According to rev-vdW-DF2, Ge2SeTe in Cm has a computed smallest direct gap of 0.805 eV.
According to MACE-MPA-0 (machine-learned potential), NaLaTi2O6 in P4/mmm (+1.6% uniaxial strain along [110]) has an energy relative to the unstrained cell of 2.338 meV/atom and a uniaxial stress, positive in tension of 3.910 GPa.
At the r2SCAN meta-GGA level, NbCo in Pnma shows a density of states within about 0.4 eV of the Fermi level of 1.004 states/eV per atom and an energy relative to the Pmma structure of -2.39 meV/atom.
At the PBEsol+SOC level, TiCo in Pm-3m shows a computed band gap of 0.00 eV. Measurements on it find a band gap of 0 eV (a metal, no gap).
At the DFT (PBEsol) level, Sc2Ni2Zn in Immm (-0.75% biaxial strain in the (010) plane) shows a density of states within about 0.2 eV of the Fermi level of 0.643 states/eV per atom, an energy relative to the unstrained cell of 1.204 meV/atom and a mean in-plane stress, positive in tension of -1.493 GPa.
At the WC level, CsRbCu4As2 in Pmm2 shows a formation energy of -0.11 eV/atom.
At the r2SCAN+rVV10 level, C26H34N4 in P-1 (at 1 GPa) shows an electron effective mass of 2.15 m_e.
According to r2SCAN meta-GGA, α-sodium monouranate (+4.5% shear strain between [010] and [100]) (remark: without LO-TO splitting) has a highest zone-center phonon of 762 cm-1.
According to HSE06 hybrid DFT, GaInPAs in Pmm2 (at 1 GPa) has a computed smallest direct gap of 1.225 eV.
At the DFT (PBEsol) level, TaRh in Pmma shows a bulk modulus of 261 GPa.
At the DFT-LDA level, NbNi7 in P-6m2 shows a density of states within about 0.2 eV of the Fermi level of 1.401 states/eV per atom.
At the r2SCAN+rVV10 level, Mo2CrTiN4 in P-3m1 shows a formation energy of -0.89 eV/atom.